DFT results

Ca1 Ga2 Pt3 in P6/mmm, no. 191 by r²SCAN -> Im ε_inter at ħω = 0.5 eV 35, Im ε_inter at ħω = 0.75 eV 55, Im ε_inter at ħω = 1 eV 39, Im ε_inter at ħω = 1.25 eV 22, Im ε_inter at ħω = 1.5 eV 19, Im ε_inter at ħω = 2 eV 11
Mn1 N1 Ni2 Rh1 in P4/mmm, no. 123 by r²SCAN -> shortest Ni–N distance 1.88 angstrom, shortest Mn–N distance 1.95 angstrom, shortest Mn–Rh distance 2.66 angstrom
Al2 Se1 Te3 Zn1 in P1, no. 1 by r2SCAN+rVV10 -> formation energy -0.65 eV/atom
Pd1 Rh3 Sn4 Sr2 in P-4m2, no. 115 by r²SCAN -> Drude plasma frequency 4.02 eV, root-mean-square Fermi velocity 4.52 ×10⁵ m/s, bulk resistivity × electron mean free path 14.8 ×10⁻¹⁶ Ω m², ωp,min 2.65 eV, maximum Drude plasma frequency 4.55 eV, resistivity–mean free path product along the best axis 11.5 ×10⁻¹⁶ Ω m²
Sr3Ce2ZrP6 in C2/m by r2SCAN with spin–orbit coupling -> Eg (r2SCAN+SOC) 0.61 eV
La8CoRh5 in I-4 by r²SCAN -> Vzz(Co) -8.11 ×10²¹ V/m², EFG asymmetry parameter η at the Co site 0.00, Co quadrupolar coupling constant CQ (absolute value) 82.3 MHz, highest NQR transition frequency for Co 17.6 MHz
Ga4 La1 Ni1 Pd2 in R-3m, no. 166 by r²SCAN -> Vzz(La) 5.01 ×10²¹ V/m², EFG asymmetry parameter η at the La site 0.00, La quadrupolar coupling constant CQ (absolute value) 25.0 MHz, highest NQR transition frequency for La 5.35 MHz, Vzz(Pd) -1.06 ×10²¹ V/m², EFG asymmetry parameter η at the Pd site 0.00
Gd1 Mo2 O8 Tl1 in P-3m1, no. 164, recoil-free γ-ray resonance absorption by gadolinium-155 by r²SCAN -> Gd Mössbauer isomer shift with respect to a source in SmPd₃ 0.53 mm/s, Gd Mössbauer quadrupole coupling constant e²qQ -4.19 mm/s, Vzz(Gd) -9.53 ×10²¹ V/m², EFG asymmetry parameter η at the Gd site 0.00